Computed values

| Crystal | Space group | Functional | Formation energy [eV per atom] |
|---|---|---|---|
| strontium cadmium oxide (SrCd2O3) | P-3m1, no. 164 | hybrid DFT (HSE06) | -1.59 |
| InSbTe3 | P3m1, no. 156 | r2SCAN+rVV10 | -0.26 |
| barium aluminum germanide (BaAl2Ge2) | I4/mmm, no. 139 | DFT (r2SCAN) | -0.48 |
| CsScF4 | P4/mmm | DFT (r2SCAN) | -3.89 |
| Pd2ZrIn | Fm-3m | DFT (r2SCAN) | -0.75 |
| RbNa2BP2 | I4/mmm, no. 139 | r2SCAN+rVV10 | -0.49 |
| PdAu3Hg2Tl | R-3m | DFT (PBE) | 0.01 |
| ordered HgI0.5Br0.5 | I4mm, no. 107 | rev-vdW-DF2 | -0.31 |
| CaThH4 | P4/mmm | DFT (r2SCAN) | -0.62 |
| Tl3SbO3 | R3m, no. 160 | hybrid DFT (HSE06) | -0.74 |
| YO(NO3) | Pmmn | r2SCAN+D4 | -1.80 |
| calcium zinc oxide (CaZn4O5) | Cm, no. 8 | DFT (r2SCAN) | -1.88 |